Pd6Si2Ge [P3, no. 143] | PBE (remark: doubtful: it includes the strain energy of another functional's geometry) | ΔE relative to the P-6 configuration: 17.97 meV/atom
Ti3Co3SiGe2 [P-62c, no. 190] | PBEsol (remark: doubtful: it includes the strain energy of another functional's geometry) | ΔE relative to the P-6 configuration: 2.569 meV/atom
Zr6BSnSi [P-62m, no. 189] | LDA (remark: doubtful: it includes the strain energy of another functional's geometry) | ΔE relative to the P-6 configuration: 7.644 meV/atom